{"compound": "Sr4Ti3VO12", "space_group": "I4/mmm, No. 139", "method": "r2SCAN+U", "⟨μ_spin(V)⟩ including induced moments [μ_B]": 1}
{"compound": "Sr2CoPdAs4", "space_group": "Amm2, No. 38", "method": "r²SCAN", "⟨μ_spin(Co)⟩ including induced moments [μ_B]": 1.21}
{"compound": "CsLiTcI6", "space_group": "P312, No. 149", "method": "r2SCAN+rVV10", "⟨μ_spin(Tc)⟩ including induced moments [μ_B]": 3}
{"compound": "LiTcF5", "space_group": "C2/c", "method": "r²SCAN", "⟨μ_spin(Tc)⟩ including induced moments [μ_B]": 3}
{"compound": "Pd3VTe4", "space_group": "P-43m, No. 215", "method": "r²SCAN", "⟨μ_spin(V)⟩ including induced moments [μ_B]": 1.54}
{"compound": "MnSi(BO3)2", "space_group": "R-3, No. 148", "method": "r2SCAN+U", "⟨μ_spin(Mn)⟩ including induced moments [μ_B]": 5}
{"compound": "La4Sn2Bi", "space_group": "I-42d, No. 122", "method": "r²SCAN", "⟨μ_spin(La)⟩ including induced moments [μ_B]": 0.20}
{"compound": "MgIrF6", "space_group": "P312", "method": "r²SCAN", "⟨μ_spin(Ir)⟩ including induced moments [μ_B]": 1}
{"compound": "PdAs2O6", "space_group": "P-31m, No. 162", "method": "r²SCAN", "⟨μ_spin(Pd)⟩ including induced moments [μ_B]": 2}
{"compound": "CsPd2F6", "space_group": "Fd-3m, No. 227", "method": "r²SCAN", "⟨μ_spin(Pd)⟩ including induced moments [μ_B]": 1.49}
{"compound": "ZrCoGe", "space_group": "Pnma, No. 62", "method": "r²SCAN", "⟨μ_spin(Co)⟩ including induced moments [μ_B]": 1.13}
{"compound": "GaCrCl2F", "space_group": "P4/mmm, No. 123", "method": "r2SCAN+U", "⟨μ_spin(Cr)⟩ including induced moments [μ_B]": 4}